According to r2SCAN, BaCoNiAs2 (I-4m2) has a mean Bader charge (Ba) of 1.30 e, a mean Bader charge (Co) of 0.25 e, a mean Bader charge (Ni) of 0.03 e and a mean Bader charge (As) of -0.79 e.
At the r²SCAN+rVV10 shifted to the HSE06 gap level, tetragonal AgGaSnSe₄ (I-4) shows a refractive index at long wavelengths of 2.74, an electronic permittivity of 7.48, a refractive index at 589 nm of 3.19, a birefringence at long wavelengths of 0.017, a birefringence at 589 nm of 0.046 and an onset of direct absorption at 1 per μm of 1.87 eV.